{"compound": "Bi2In3S7", "space_group": "Cmc21", "method": "r2SCAN+rVV10", "net magnetization [Bohr magnetons per atom]": 0.00}
{"compound": "TiNbTe4", "space_group": "Cmcm", "method": "r2SCAN+D4", "calculated band gap [eV]": 0.00}
{"compound": "Sc2CoGa", "space_group": "Fm-3m", "method": "r2SCAN", "cell volume per atom [A^3/atom]": 17.4}
{"compound": "Ca3MnN3", "space_group": "Cmcm", "method": "r2SCAN", "shear modulus G [GPa]": 56, "tensile modulus [GPa]": 141}
{"compound": "Ba2HfZrO6", "space_group": "Fm-3m", "system": "neutral oxygen monovacancy (VO)", "method": "r2SCAN with the RPA's correction", "oxygen vacancy energy E_vac with the random-phase approximation (RPA) correction [eV]": 7.21}
{"compound": "Zn5Ga16Ge3As24", "space_group": "P2", "system": "(100) surface", "method": "r2SCAN", "surface energy γ [J/m^2]": 0.71}
{"compound": "NaLi3O2", "space_group": "P4/nmm", "method": "evGW0", "calculated band gap [eV]": 7.79}
{"compound": "Dy15H4O15F11", "space_group": "Cm", "method": "r2SCAN", "cell volume per atom [A^3/atom]": 12.8}
{"compound": "La3Ge5", "space_group": "P-62c", "method": "r2SCAN", "net magnetization [Bohr magnetons per atom]": 0.00}
{"compound": "Mn4Fe3CuAs4", "space_group": "P-42m", "method": "r2SCAN", "mass density [g/cc]": 7.10, "energy above the lowest-energy combination of other phases [meV atom⁻¹]": 40, "cohesion energy [eV/atom]": 3.78, "DOS at EF [per eV per atom]": 0.35}
{"compound": "Rb2BeSe2", "space_group": "Ibam", "method": "the study of doping limits (r2SCAN+rVV10, against HSE06's band edges)", "VBM-referenced Fermi energy at the hole-doping limit [eV]": -0.25, "CBM energy minus n-type Fermi-level pinning energy [eV]": 0.69}
{"compound": "SrCa2O3", "space_group": "P-3m1", "system": "start: r²SCAN", "method": "G0W0 from r2SCAN", "minimum direct G0W0 band gap (r2SCAN starting point) [eV]": 6.34, "offset of the smallest direct gap above the band gap in G0W0 starting from r2SCAN [eV]": 0.33}